First-principles data

When Hf0.5Zr0.5O2 + 12.5 at.% Gd + 12.5 at.% Nb (cation basis), orthorhombic Pbca, antipolar (stress-free, Hf12Zr12Gd4Nb4O64 SQS supercell, one configuration) is calculated with DFT (r2SCAN) (remark: not checked against measurements), the smallest pseudocubic lattice constant is 5.054 Å, the middle pseudocubic lattice parameter is 5.114 Å and the length of the longest pseudocubic cell edge is 5.268 Å.
When the gas-phase dissociative electron attachment e⁻ + ZnCl(hfac) → ZnCl + hfac⁻ (hfac: hexafluoroacetylacetonato) is calculated with ωB97M-V//ωB97X-D3(BJ) (remark: not checked against measurements), the thermodynamic threshold (T = 0 K) is 0.24 eV.